Calculated properties

Task: estimate the PBE result for Zn substituting for Cu in delafossite YCuO2 (space group R-3m) (1 in 7) (remark: doubtful: it includes the strain energy of another functional's geometry).
Answer: substitution energy E_sub 0.9 eV

Task: estimate the LDA result for monoclinic ordered In0.4Ga0.2Al0.4As (space group Cm).
Answer: harmonic mean of the directional hole effective masses 0.098 m0

Task: estimate the PBE0@PBE result for a (010)-oriented surface of M-type TaYO4 (16.6 Å thick layer).
Answer: valence band maximum below the vacuum level 8.7 eV

Q: What does PET-OMat-S (machine-learned potential) give for monoclinic Pb3Ge8Si3 (space group Cm)?
A: The bulk modulus B_0 is 48 GPa.

Q: What does r2SCAN give for a two-dimensional crystal of ordered Sn0.5Si0.5SSe (remark: doubtful: the cell and its end members may not have kept one structure)?
A: The mixing energy relative to isostructural SiSSe and SnSSe sheets is 50.88 meV atom⁻¹.

Q: What does r2SCAN+rVV10 give for a substitutional Ga impurity at the Sn site (site 2 of 3) in orthorhombic hafnium tin oxide HfSn3O8 (space group Pmmm) (1 out of 6)?
A: The net magnetic moment of the simulation cell (spin only) is 0.926 μB and the largest atomic spin magnetic moment is 0.129 μB.

Task: estimate the MACE-MPA-0 (machine-learned potential) result for the (10-10) surface of Co2NiSi6 (space group P-3m1) (6.6 Å film).
Answer: specific surface energy 1.6 J/m2

Q: What does PBEsol give for a neutral vacant W site in cubic Ta7W intermetallic (space group Im-3m) (32-atom simulation cell, Ta-rich chemical potentials) (remark: doubtful: it includes the strain energy of another functional's geometry)?
A: The ΔE_f is 3.9 eV.

Task: estimate the LDA result for a (001)-oriented surface of tetragonal magnesium zinc oxide Mg2ZnO3 (space group I4/mmm) (12.7 Å thick layer).
Answer: valence band maximum below the vacuum level 4.7 eV

Task: estimate the PBE result for a (010)-oriented surface of orthorhombic titanium niobium germanide TiNbGe2 (space group Cmmm) (4.7 Å thick layer) (remark: doubtful: it includes the strain energy of another functional's geometry).
Answer: specific surface energy 1.0 J/m2

Q: What does PBEsol give for a two-dimensional crystal of NbInP2Br2 (remark: doubtful)?
A: The valence band maximum below the vacuum level is 6.0 eV.

Q: What does LDA give for AlSb (space group I-4m2) (under -1.5% of biaxial strain in the (001) plane)?
A: The lattice parameter along the a axis is 4.269 Å.

Q: What does PBE give for a (110)-oriented surface of tetragonal PtAl intermetallic (space group P4/mmm) (9.1 Å thick layer)?
A: The density of states within about 0.2 eV of the Fermi energy is 0.323 states/eV per atom.

Task: estimate the rev-vdW-DF2 result for a (100)-oriented surface of tetragonal lanthanum copper germanide LaCu2Ge2 (space group I4/mmm) (4.2 Å thick layer).
Answer: work function Φ 4.0 eV

Task: estimate the revPBE result for a neutral vacant As site (site 1 of 5) in monoclinic ordered In0.4Al0.6As (space group Cm) (supercell of 30 atoms) (remark: doubtful).
Answer: net magnetic moment of the simulation cell (spin only) 0.333 μB and largest atomic spin magnetic moment 0.029 μB

Task: estimate the GFN1-xTB (tight binding) result for trigonal B6N3As2P (space group P31m).
Answer: average volume per atom 9 Å³/atom

Q: What does AM05 give for the (010) surface of ZrO2 (space group Pnma) (3.4 Å film) (remark: doubtful: it includes the strain energy of another functional's geometry)?
A: The specific surface energy is 0.9 J/m2.
When ZrO2 (monoclinic, P21/c) is measured, the mean surface energy is 2.9 J/m² (surface enthalpy, hydrated surface, averaged over facets, calorimetry on nanoparticles).

Task: estimate the PBE+D3(BJ) result for a two-dimensional crystal of trigonal hafnium oxide HfO2 (space group P-3m1) (3 layers thick).
Answer: cleavage energy E_cl 0.4 J/m2

Q: What does PBE give for cubic MnFePtGa intermetallic (space group F-43m)?
A: The bulk modulus B_0 is 188 GPa.

Q: What does PBEsol give for the (11-20) surface of InGaO3 (space group R3c) (5.3 Å film)?
A: The valence band maximum below the vacuum level is 6.8 eV.

Q: What does PBE give for a substitutional N impurity at the O site (site 4 of 8) in monoclinic ordered Ta1.5Nb0.5O5 (space group Cm) (10% N substitution) (remark: doubtful)?
A: The largest atomic spin magnetic moment is 0.464 μB.

Task: estimate the PBEsol result for a (001)-oriented surface of beta-tin Si (16.5 Å thick layer).
Answer: average nearest-neighbor distance 2.431 Å, slab thickness between the outermost nuclei 15.07 Å and shortest interatomic contact 2.387 Å

Q: What does PBE give for a (11-20)-oriented surface of hexagonal chromium silicide CrSi (space group P6_3/mmc) (8.3 Å thick layer)?
A: The specific surface energy is 0.7 J/m2.

Q: What does PBEsol give for trigonal MgGeN2 (space group P3m1)?
A: The second-order elastic constant C44 is 53.76 GPa, the polycrystalline Poisson's ratio ν (Hill average) is 0.284, the longitudinal wave velocity of the polycrystalline aggregate is 7.379 km s⁻¹, the aggregate shear-wave velocity V_S is 4.054 km s⁻¹ and the θ_D from elastic constants is 587.2 K.

Q: What does HSE06@PBE give for the (100) surface of Ge4S3Se5 (space group C2) (5.1 Å film)?
A: The valence band maximum below the vacuum level is 5.8 eV.

Q: What does PBEsol give for C substituting for As (site 4 of 4) in Al3BAs4 (space group P3m1) (1 in 16)?
A: The lattice parameter along the a axis is 3.769 Å, the length of lattice vector c is 12.71 Å, the ⟨d⟩ from the doped site to its 4 NNs is 1.979 Å and the relative change in mean atomic volume is -4.766 %.

Task: estimate the PET-MAD-S 1.6 (machine-learned potential) result for a (11-20)-oriented surface of trigonal ordered Mg0.5Zn0.5O (space group P3m1) (6.5 Å thick layer).
Answer: specific surface energy 1.3 J/m2

Q: What does PBEsol give for the (001) surface of Zr2N (space group P42/mnm) (4.9 Å film)?
A: The specific surface energy is 2.4 J/m2.

Q: What does r2SCAN give for a neutral N vacancy (site 2 of 2) in β-Si3N4 (space group P63/m) (28-atom cell) (remark: doubtful)?
A: The calculated largest spacing between adjacent energy levels near the Fermi level is 1.243 eV.
When undoped Si3N4 (amorphous) is measured, the band gap is 5.0 eV (stoichiometric).

Q: What does rVV10 give for a two-dimensional crystal of monoclinic ordered W0.5Mo0.5O3 (space group Pm) (number of layers: 1)?
A: The cleavage energy E_cl is 0.4 J/m2.

Task: estimate the PBE result for a neutral Zn-on-S antisite in tetragonal ordered ZnS0.5Se0.5 (space group P-4m2) (supercell of 32 atoms).
Answer: largest atomic spin magnetic moment 0.233 μB

Q: What does r2SCAN give for a thin (110)-oriented layer of CoFe intermetallic (approximately 10 Å thick, with Al on the outermost Fe sites)?
A: The work function Φ is 4.7 eV.